According to r²SCAN, TiGe3O8 [C2/m] (+2% biaxial strain in the (010) plane) has a CBM effective mass of 1.28 m0.
According to r²SCAN, MgAl2ZrO6 [P4/mmm] (remark: doubtful) has a CBM effective mass of 0.71 m0.
At the PBEsol level, K3VO4 (potassium orthovanadate) [I-42m] (remark: doubtful) shows a CBM effective mass of 0.87 m0.
According to PBE, In3Ga2P5 [I-4m2] has a CBM effective mass of 0.06 m0.